First-principles data

C<sub>7</sub>H<sub>8</sub>N<sub>4</sub>S (No. 4) / rev-vdW-DF2 / harmonic mean of the directional hole effective masses: 3.808 m₀